DFT results

- Ni3GaB (P63/mmc): r2SCAN 3d-projected electron count per Ni site in the occupied bands 8.8, occupied Ni 3d band centre relative to EF -2.08 eV, 4s-projected electron count per Ga site in the occupied bands 1.3, occupied Ga 4s band centre relative to EF -7.30 eV, 4p-projected electron count per Ga site in the occupied bands 2.5, occupied Ga 4p band centre relative to EF -3.77 eV
- EuAg2Al3 (P6/mmm): r2SCAN 3p-projected electron count per Al site in the occupied bands 2.4, occupied Al 3p band centre relative to EF -3.22 eV
- Y5BiTe5 (C2/m): r2SCAN+rVV10 real relative permittivity (n² − k²) at 633 nm 7.5, imaginary part of the dielectric function at 633 nm 3.0
- Li5H4F (R-3m): r2SCAN avg. Bader charge (Li) 0.88 e, avg. Bader charge (H) -0.87 e, avg. Bader charge (F) -0.94 e
- MgTiSn(PO4)3 (R3c): r2SCAN+U NN P–O separation 1.51 angstrom, NN Ti–O separation 1.98 angstrom, NN Sn–O separation 1.99 angstrom, NN Mg–O separation 2.13 angstrom
- VCrNi14 (P4/mmm): r2SCAN avg. Bader charge (V) 1.16 e, avg. Bader charge (Cr) 0.86 e, avg. Bader charge (Ni) -0.14 e
- CaGdNi2Al4 (Amm2): r2SCAN Ca-site Vzz -2.83 ×10²¹ V/m², Ca-site field-gradient asymmetry parameter 0.66, magnitude of CQ(Ca) 2.79 MHz, highest ν_NQR(Ca) 0.570 MHz, Gd-site Vzz 15.8 ×10²¹ V/m², Gd-site field-gradient asymmetry parameter 0.93
- Ag2Au2Bi (C2/m): r2SCAN plasma frequency ωp 5.37 eV, rms Fermi velocity ⟨v_F²⟩^(1/2) 9.55 ×10⁵ m/s, ρλ 17.4 ×10⁻¹⁶ Ω m², lowest Drude plasma frequency 4.74 eV, largest intraband plasma frequency 6.04 eV, product of bulk resistivity and mean free path (ρ0λ) along the optimal axis 14.5 ×10⁻¹⁶ Ω m²
- TiVO4 (C2221): r2SCAN+U 3d-projected electron count per Ti site in the occupied bands 1.9, occupied Ti 3d band center relative to the valence band maximum -4.76 eV, 3d-projected electron count per V site in the occupied bands 2.9, occupied V 3d band center relative to the valence band maximum -3.77 eV, 2p-projected electron count per O site in the occupied bands 4.9, occupied O 2p band center relative to the valence band maximum -3.95 eV
- NaCuZrSe2S (Cmcm): r2SCAN 3d-projected electron count per Cu site in the occupied bands 9.7, occupied Cu 3d band center relative to the valence band maximum -2.54 eV, 4d-projected electron count per Zr site in the occupied bands 2.7, 4p-projected electron count per Se site in the occupied bands 4.8, occupied Se 4p band center relative to the valence band maximum -3.00 eV, 3p-projected electron count per S site in the occupied bands 4.9
- Sc(BH4)3 (Fm-3c): r2SCAN electron effective mass mn* (density of states) 6.3 m_0, effective density of states in the conduction band at 300 K 4e+20 cm^-3, energy difference between the first and second conduction bands 0.00 eV, valence-band hole effective mass 1.4 m_0, density-of-states mass md* for holes 2.9 m_0, effective density of states in the valence band at 300 K 1.3e+20 cm^-3
- V3ZnN (Cmcm): r2SCAN formation energy -0.65 eV/atom